BaAuZn (space group P63/mmc) / r2SCAN meta-GGA / absorption cross section per particle volume (C_abs/V) for a small sphere immersed in water, 400 to 700 nm 31 μm²/μm³ / absorption cross section per particle volume (C_abs/V) for a small sphere immersed in water, 700 to 1350 nm 7.5 μm²/μm³
CeReB4 (space group Pbam) / r2SCAN meta-GGA / absorption cross section per particle volume (C_abs/V) for a small sphere immersed in water, 400 to 700 nm 11 μm²/μm³ / absorption cross section per particle volume (C_abs/V) for a small sphere immersed in water, 700 to 1350 nm 4.9 μm²/μm³
Ca2Ag2Zn15 (space group R-3m) / r2SCAN meta-GGA / absorption cross section per particle volume (C_abs/V) for a small sphere immersed in water, 400 to 700 nm 12 μm²/μm³ / absorption cross section per particle volume (C_abs/V) for a small sphere immersed in water, 700 to 1350 nm 3.1 μm²/μm³
Ba2MgAg4Al3 (space group P-4m2) / r2SCAN meta-GGA / absorption cross section per particle volume (C_abs/V) for a small sphere immersed in water, 400 to 700 nm 28 μm²/μm³ / absorption cross section per particle volume (C_abs/V) for a small sphere immersed in water, 700 to 1350 nm 5.0 μm²/μm³
Zr2ZnGa (space group P4/mmm) / r2SCAN meta-GGA / absorption cross section per particle volume (C_abs/V) for a small sphere immersed in water, 400 to 700 nm 15 μm²/μm³ / absorption cross section per particle volume (C_abs/V) for a small sphere immersed in water, 700 to 1350 nm 5.9 μm²/μm³
Nb5Ge2As (space group I4/mcm) / r2SCAN meta-GGA / absorption cross section per particle volume (C_abs/V) for a small sphere immersed in water, 400 to 700 nm 14 μm²/μm³ / absorption cross section per particle volume (C_abs/V) for a small sphere immersed in water, 700 to 1350 nm 5.8 μm²/μm³
rhodium germanide (space group P21/c) / r2SCAN meta-GGA / absorption cross section per particle volume (C_abs/V) for a small sphere immersed in water, 400 to 700 nm 11 μm²/μm³ / absorption cross section per particle volume (C_abs/V) for a small sphere immersed in water, 700 to 1350 nm 3.7 μm²/μm³
Ag8Zn3Al2 (space group C2/m) / r2SCAN meta-GGA / absorption cross section per particle volume (C_abs/V) for a small sphere immersed in water, 400 to 700 nm 17 μm²/μm³ / absorption cross section per particle volume (C_abs/V) for a small sphere immersed in water, 700 to 1350 nm 3.2 μm²/μm³
YAl2Si2 (space group P-3m1) / r2SCAN meta-GGA / absorption cross section per particle volume (C_abs/V) for a small sphere immersed in water, 400 to 700 nm 12 μm²/μm³ / absorption cross section per particle volume (C_abs/V) for a small sphere immersed in water, 700 to 1350 nm 7.3 μm²/μm³
MgZr5Ru4 (space group P4/mmm) / r2SCAN meta-GGA / absorption cross section per particle volume (C_abs/V) for a small sphere immersed in water, 400 to 700 nm 12 μm²/μm³ / absorption cross section per particle volume (C_abs/V) for a small sphere immersed in water, 700 to 1350 nm 4.1 μm²/μm³
Ir7Sn4B3 (space group P63/m) / r2SCAN meta-GGA / absorption cross section per particle volume (C_abs/V) for a small sphere immersed in water, 400 to 700 nm 13 μm²/μm³ / absorption cross section per particle volume (C_abs/V) for a small sphere immersed in water, 700 to 1350 nm 4.6 μm²/μm³
EuPt2H6 (space group P4/mmm) / r2SCAN meta-GGA / absorption cross section per particle volume (C_abs/V) for a small sphere immersed in water, 400 to 700 nm 49 μm²/μm³ / absorption cross section per particle volume (C_abs/V) for a small sphere immersed in water, 700 to 1350 nm 2.2 μm²/μm³
Zn6GaAl5 (space group Cmmm) / r2SCAN meta-GGA / absorption cross section per particle volume (C_abs/V) for a small sphere immersed in water, 400 to 700 nm 4.7 μm²/μm³ / absorption cross section per particle volume (C_abs/V) for a small sphere immersed in water, 700 to 1350 nm 0.95 μm²/μm³
MgHf (space group R-3m) / r2SCAN meta-GGA / absorption cross section per particle volume (C_abs/V) for a small sphere immersed in water, 400 to 700 nm 14 μm²/μm³ / absorption cross section per particle volume (C_abs/V) for a small sphere immersed in water, 700 to 1350 nm 4.7 μm²/μm³
TiRuSi (space group Ima2) / r2SCAN meta-GGA / absorption cross section per particle volume (C_abs/V) for a small sphere immersed in water, 400 to 700 nm 9.0 μm²/μm³ / absorption cross section per particle volume (C_abs/V) for a small sphere immersed in water, 700 to 1350 nm 3.2 μm²/μm³
Ca6MgIn5 (space group Cmmm) / r2SCAN meta-GGA / absorption cross section per particle volume (C_abs/V) for a small sphere immersed in water, 400 to 700 nm 22 μm²/μm³ / absorption cross section per particle volume (C_abs/V) for a small sphere immersed in water, 700 to 1350 nm 7.6 μm²/μm³
Ag5Al (space group Pmmn) / r2SCAN meta-GGA / absorption cross section per particle volume (C_abs/V) for a small sphere immersed in water, 400 to 700 nm 27 μm²/μm³ / absorption cross section per particle volume (C_abs/V) for a small sphere immersed in water, 700 to 1350 nm 0.99 μm²/μm³
Sr2PdSi (space group R3m) / r2SCAN+rVV10 / absorption cross section per particle volume (C_abs/V) for a small sphere immersed in water, 400 to 700 nm 48 μm²/μm³ / absorption cross section per particle volume (C_abs/V) for a small sphere immersed in water, 700 to 1350 nm 6.5 μm²/μm³
Sm3TlC (space group Pm-3m) / r2SCAN meta-GGA / absorption cross section per particle volume (C_abs/V) for a small sphere immersed in water, 400 to 700 nm 13 μm²/μm³ / absorption cross section per particle volume (C_abs/V) for a small sphere immersed in water, 700 to 1350 nm 4.4 μm²/μm³
La2Ru2Zn (space group C2/c) / r2SCAN meta-GGA / absorption cross section per particle volume (C_abs/V) for a small sphere immersed in water, 400 to 700 nm 12 μm²/μm³ / absorption cross section per particle volume (C_abs/V) for a small sphere immersed in water, 700 to 1350 nm 4.1 μm²/μm³
CuIn5 (space group P4/mmm) / r2SCAN meta-GGA / absorption cross section per particle volume (C_abs/V) for a small sphere immersed in water, 400 to 700 nm 4.3 μm²/μm³ / absorption cross section per particle volume (C_abs/V) for a small sphere immersed in water, 700 to 1350 nm 1.2 μm²/μm³
TiVC (space group P3m1) / r2SCAN meta-GGA / absorption cross section per particle volume (C_abs/V) for a small sphere immersed in water, 400 to 700 nm 11 μm²/μm³ / absorption cross section per particle volume (C_abs/V) for a small sphere immersed in water, 700 to 1350 nm 4.8 μm²/μm³
Ti3PS3 (space group I4132) / r2SCAN meta-GGA / absorption cross section per particle volume (C_abs/V) for a small sphere immersed in water, 400 to 700 nm 20 μm²/μm³ / absorption cross section per particle volume (C_abs/V) for a small sphere immersed in water, 700 to 1350 nm 9.8 μm²/μm³
Mg2PtZn (space group Cmcm) / r2SCAN meta-GGA / absorption cross section per particle volume (C_abs/V) for a small sphere immersed in water, 400 to 700 nm 19 μm²/μm³ / absorption cross section per particle volume (C_abs/V) for a small sphere immersed in water, 700 to 1350 nm 4.7 μm²/μm³
FeNiP (space group P4/nmm) / r2SCAN meta-GGA / absorption cross section per particle volume (C_abs/V) for a small sphere immersed in water, 400 to 700 nm 14 μm²/μm³ / absorption cross section per particle volume (C_abs/V) for a small sphere immersed in water, 700 to 1350 nm 4.4 μm²/μm³
PrPdSn (space group Pnma) / r2SCAN meta-GGA / absorption cross section per particle volume (C_abs/V) for a small sphere immersed in water, 400 to 700 nm 17 μm²/μm³ / absorption cross section per particle volume (C_abs/V) for a small sphere immersed in water, 700 to 1350 nm 7.6 μm²/μm³
ZrWMo (space group Imma) / r2SCAN meta-GGA / absorption cross section per particle volume (C_abs/V) for a small sphere immersed in water, 400 to 700 nm 9.2 μm²/μm³ / absorption cross section per particle volume (C_abs/V) for a small sphere immersed in water, 700 to 1350 nm 3.0 μm²/μm³
HgSn2Bi2 (space group P4/mbm) / r2SCAN+rVV10 / absorption cross section per particle volume (C_abs/V) for a small sphere immersed in water, 400 to 700 nm 7.8 μm²/μm³ / absorption cross section per particle volume (C_abs/V) for a small sphere immersed in water, 700 to 1350 nm 2.8 μm²/μm³
Nb4As3 (space group Cmcm) / r2SCAN meta-GGA / absorption cross section per particle volume (C_abs/V) for a small sphere immersed in water, 400 to 700 nm 14 μm²/μm³ / absorption cross section per particle volume (C_abs/V) for a small sphere immersed in water, 700 to 1350 nm 4.6 μm²/μm³
BaPdCuSb2 (space group P4/nmm) / r2SCAN meta-GGA / absorption cross section per particle volume (C_abs/V) for a small sphere immersed in water, 400 to 700 nm 17 μm²/μm³ / absorption cross section per particle volume (C_abs/V) for a small sphere immersed in water, 700 to 1350 nm 12 μm²/μm³
LaNiBi2 (space group P4/nmm) / r2SCAN+rVV10 / absorption cross section per particle volume (C_abs/V) for a small sphere immersed in water, 400 to 700 nm 19 μm²/μm³ / absorption cross section per particle volume (C_abs/V) for a small sphere immersed in water, 700 to 1350 nm 6.9 μm²/μm³
Sc2AlSi (space group Amm2) / r2SCAN meta-GGA / absorption cross section per particle volume (C_abs/V) for a small sphere immersed in water, 400 to 700 nm 16 μm²/μm³ / absorption cross section per particle volume (C_abs/V) for a small sphere immersed in water, 700 to 1350 nm 7.4 μm²/μm³